Calculations on the surface reaction CH₃NHCH₂_ads → CH₃NHCH_ads + H_ads on single-crystal Cu(111) with rev-vdW-DF2 (remark: this method missed its lab check) yield an activation barrier from the adsorbed reactant of 1.02 eV.